Calculated properties

formula & symmetry & case & functional & result \\
\hline
Au3 Cu1 Sn4 & P$\bar{3}$m1 & neutral V$_{Au}$ (site 2 of 4), 48-atom simulation cell & r2SCAN & near-Fermi-level density of states (DOS, window half-width ≈ 0.4 eV) 0.347 states/eV per atom \\
Cr3 Hf1 N6 Ti2 & P3m1 & - & r2SCAN & near-Fermi-level density of states (DOS, window half-width ≈ 0.4 eV) 0.277 states/eV per atom; spin polarization near E$_{F}$ -7.27 %; highest spin moment of any atom 2.537 μB \\